Dy3Ni6Ga2 (Im-3m): theory against experiment

Lattice constant a. Calculations give 8.874 Å with DFT-PBE. In the lab it is 8.862 Å (Ce3Ni6Si2 type).